## orthorhombic Co1 Cu1 Fe1 Ge2 [Pmma]
HSE06 results
energy of formation: 0.24 eV/atom